triclinic lithium zinc titanium nitride (LiZn7Ti8N16) [P1]; DFT-r2SCAN (remark: the magnetic order is undecided); largest atomic moment 0.05 μB; magnetisation 0.02 T; size of the spin polarisation at Fermi level 25 %